DFT results

Calculations on RhCo2Pt(100) (I-4m2, No. 119) (7.4 Å film) with PBEsol yield a surface energy of 2.62 J/m2.
With PET-OMat-S (machine-learned potential), we obtain for an iron-on-copper substitution in RhCuSe4 (P2/m, No. 10) (1 in 4) (remark: doubtful: this method may have relaxed the cell to another structure than the given one) a substitution energy of 0.26 eV.
With PET-OMat-S (machine-learned potential), we obtain for PtAuAg2 (R-3m, No. 166) an elastic constant C44 of 23.57 GPa, a Poisson's ratio (Hill average) of 0.378, a longitudinal speed of sound in a polycrystal of 3.492 km/s, a transverse speed of sound in a polycrystal of 1.545 km/s and an elastic Debye temperature of 201.7 K.
With LAK, we obtain for a neutral platinum vacancy in Ta6PtSn (Pm-3, No. 200) (32-atom cell, from the pure elements) (remark: doubtful: it includes the strain energy of another functional's geometry) a formation energy of 5.45 eV.
With MS1, we obtain for La3GaSi(010) (P2_1/m, No. 11) (4.9 Å film) (remark: doubtful: it includes the strain energy of another functional's geometry) a surface energy of 0.81 J/m2.
With HSE06, we obtain for the (010) surface of ScPdAg (Cmcm) (13.7 Å film) a density of states within about 0.2 eV of the Fermi level of 0.552 states/eV per atom.
Calculations on a neutral Cl vacancy (3-fold site) in Y2NCl3 (Pbcn) (24-atom cell) with r²SCAN yield a mean outward shift of the defect site's first shell of neighbours of -0.014 Å and a largest shift of a host atom of 0.159 Å.
Calculations on Y3RuO7 (C222_1, No. 20) with vdW-DF (remark: not the ground state) yield a largest spin moment on one atom of 1.916 μB.
Calculations on SnZnHg2S4 (P-42m) with r2SCAN+rVV10 (remark: doubtful: the gap is so narrow that the bands may be inverted) yield an electron effective mass of 0.43 m_e.
With BLYP, we obtain for Ti3C (Immm, No. 71) a density of states within about 0.2 eV of the Fermi level of 1.001 states/eV per atom and a mean Fermi velocity of 2.138 10⁵ m/s.
Calculations on Mg4CuIn(010) (C2/c, No. 15) (12.4 Å film) with PBEsol yield a density of states within about 0.2 eV of the Fermi level of 0.425 states/eV per atom.
Calculations on CaPd2O4 (I41/a) with PBEsol (remark: doubtful: it relaxed to a cell whose proportions differ from the given one's by over 8%) yield a density of states within about 0.4 eV of the Fermi level of 0.718 states/eV per atom.
With r2SCAN+D3(BJ)-ATM, we obtain for a neutral H interstitial in Sc2PdGa3 (P63/mmc) (36-atom cell) a density of states within about 0.4 eV of the Fermi level of 0.683 states/eV per atom.
With PBEsol, we obtain for a magnesium-on-indium substitution (site 1 of 2) in Pt12PdIn3 (P4/mmm, No. 123) (1 in 6) a substitution energy of -0.80 eV.
With r²SCAN, we obtain for a manganese-on-chromium substitution in a sheet of chromium triiodide (CrI3) (1 in 8) a theoretical widest gap near the Fermi level of 1.183 eV and a theoretical gap between filled and empty levels of 0.000 eV.
Calculations on a neutral selenium vacancy (next to 4 Sr and 2 Y) in Sr4YSe5 (I4/m, No. 87) (30-atom cell, from the pure elements) with PET-OMat-S (machine-learned potential) yield a formation energy of 4.64 eV.